DFT results

At the HSE level, CaRu2SiGe (No. 107) shows an average DOS within approximately ±0.2 eV of the Fermi level of 0.207 states/eV per atom, a Hill shear modulus of 65.82 GPa, a Young's modulus E in the Hill approximation of 165.6 GPa, a C11 of 226.2 GPa, a C12 of 78.24 GPa and a C13 of 70.84 GPa.
According to AM05, InAl4P3N2 (No. 160) has an average DOS within approximately ±0.2 eV of the Fermi level of 0.073 states/eV per atom.
At the r2SCAN+D3(BJ) level, rock-salt NbC (Fm-3m) (+1% biaxial strain in the (110) plane) shows an average DOS within approximately ±0.2 eV of the Fermi level of 0.354 states/eV per atom, an average band velocity magnitude at EF of 8.365 10⁵ m/s, a Drude ħω_p (rms average over x, y and z) of 7.632 eV, a directionally averaged resistivity–mean free path product of 7.183 10⁻¹⁶ Ω m², an E_strain of 4.431 meV per atom and a mean in-plane stress σ∥ (positive = tensile) of 6.216 GPa.
At the r²SCAN level, V5Pd (Cmmm) (at 1.5 GPa) shows an average DOS within approximately ±0.2 eV of the Fermi level of 0.848 states/eV per atom.
According to HSE, LaRh2PtB (No. 123) has an average DOS within approximately ±0.2 eV of the Fermi level of 0.087 states/eV per atom.
At the r²SCAN level, HfIr2Cu (No. 139) shows an average DOS within approximately ±0.2 eV of the Fermi level of 0.714 states/eV per atom, an average band velocity magnitude at EF of 4.086 10⁵ m/s, a Drude ħω_p (rms average over x, y and z) of 5.122 eV, a Drude plasma frequency for light polarized in the basal plane of 5.409 eV, a bare c-axis plasma frequency ωp,c of 4.495 eV and a directionally averaged resistivity–mean free path product of 9.723 10⁻¹⁶ Ω m².
Experiment gives unstrained TiN (Fm-3m) a plasma energy of 7 eV. According to r2SCAN+D3(BJ), osbornite (titanium nitride) (+1% biaxial strain in the (001) plane) has an average DOS within approximately ±0.2 eV of the Fermi level of 0.407 states/eV per atom, an average band velocity magnitude at EF of 7.265 10⁵ m/s, a Drude ħω_p (rms average over x, y and z) of 7.831 eV, a Drude plasma frequency for light polarized in the basal plane of 7.781 eV, a bare c-axis plasma frequency ωp,c of 7.930 eV and a directionally averaged resistivity–mean free path product of 6.051 10⁻¹⁶ Ω m².
At the r²SCAN level, Y2Au2Sn (No. 71) shows an average DOS within approximately ±0.2 eV of the Fermi level of 0.668 states/eV per atom, a Drude ħω_p (rms average over x, y and z) of 4.252 eV and a directionally averaged resistivity–mean free path product of 16.27 10⁻¹⁶ Ω m².
At the optB88-vdW level, LaIrGa3 (I4mm) shows an average DOS within approximately ±0.2 eV of the Fermi level of 0.590 states/eV per atom.
At the GGA-PBEsol level, ScNiF6 (No. 148) (at 3 GPa) shows an average DOS within approximately ±0.2 eV of the Fermi level of 0.569 states/eV per atom, a spin polarization near the Fermi level of 100 % and a max. atomic spin moment ms of 0.796 Bohr magnetons.
At the GGA-PBEsol level, CSi3 (No. 187) (+2.25% biaxial strain in the (0001) plane) shows an average DOS within approximately ±0.2 eV of the Fermi level of 0.164 states/eV per atom, an E_strain of 5.853 meV per atom and a mean in-plane stress σ∥ (positive = tensile) of 3.246 GPa.
According to LDA, Ti2CO (I41/amd) has an average DOS within approximately ±0.2 eV of the Fermi level of 0.389 states/eV per atom.